Computed values

## Cs2NiP2 [Cmcm, orthorhombic]
r2SCAN+rVV10 results
mean Bader effective charge Q_B of Cs: 0.72 e
mean Bader effective charge Q_B of Ni: 0.07 e
mean Bader effective charge Q_B of P: -0.75 e

## K3LaGe2O7 [P6_3/mmc, hexagonal]
r2SCAN meta-GGA results
electron DOS effective mass: 0.56 m0
conduction-band effective DOS at 300 K: 1.1e+19 cm⁻³
spacing of the two lowest CBs: 0.42 eV
hole effective mass: 3.3 m0
valence-band density-of-states effective mass: 4.8 m0
N_v at 300 K: 2.7e+20 cm⁻³

## Na5W14O44 [P-1, triclinic]
r2SCAN+U results
d_NN(W–O): 1.70 angstrom
d_NN(Na–O): 2.16 angstrom

## K3Ce3UTe8 [R-3m]
r2SCAN+rVV10 results
formation energy from the elements: -1.50 eV per atom

## CuV2Te4 [Pm, monoclinic]
r2SCAN meta-GGA results
single-crystal elastic constant C11: 87.0 GPa
single-crystal elastic constant C12: 33.3 GPa
single-crystal elastic constant C13: 29.9 GPa
single-crystal elastic constant C22: 80.3 GPa
single-crystal elastic constant C23: 35.6 GPa
single-crystal elastic constant C33: 91.3 GPa

## C10H11ClN2O2S [P-1, triclinic]
r2SCAN+rVV10 results
number of electrons in occupied 2p states per C atom: 2.7
occupied C 2p band centre relative to the VBM: -5.41 eV
number of electrons in occupied 1s states per H atom: 0.7
occupied H 1s band centre relative to the VBM: -6.12 eV
number of electrons in occupied 2p states per O atom: 4.5
occupied O 2p band centre relative to the VBM: -4.61 eV

## Hf2Ni2GaSb [I-42d]
r2SCAN meta-GGA results
formation energy from the elements: -0.72 eV per atom

## Ta2V3Cr [R-3m, rhombohedral]
r2SCAN meta-GGA results
single-crystal elastic constant C11: 330 GPa
single-crystal elastic constant C12: 157 GPa
single-crystal elastic constant C13: 177 GPa
single-crystal elastic constant C33: 341 GPa
single-crystal elastic constant C44: 89.9 GPa
single-crystal elastic constant C14: 7.4 GPa

## MgSe [P6_3/m, hexagonal]
r2SCAN+rVV10 results
d_NN(Mg–Se): 2.53 angstrom

## EuSi2O2N2 [P1, triclinic]
r2SCAN shifted to the HSE06 gap results
refractive index for 589 nm light polarised perpendicular to (010): 1.87
real part of the refractive index at 589 nm with the electric field 9° off the a axis: 1.92
refractive index approximately perpendicular to (001) at a wavelength of 589 nm: 2.02

## Sr3In2GeSi [Imm2, orthorhombic]
r2SCAN meta-GGA results
CIE L*: 72
redness (a*): -3
CIE b*: -3
chroma (C*_ab): 4

## TlLuP2S6 [P2_1, monoclinic]
r2SCAN meta-GGA results
calculated smallest valence-to-conduction band separation at the same k-point: 2.80 eV
calculated E_g^SOC: 2.55 eV